Simulation summary

Compound; Case; Theory; Remark; Energy of the transition state relative to the gas-phase reactant [eV]
dissociation of adsorbed CH3OH into adsorbed CH3O and H on PF3-precovered Mo(110) (3.6 PF3 per nm²); cell cross-section 1.12 nm^2; RPBE//rev-vdW-DF2; any barrier to entering the layer is left out; -0.01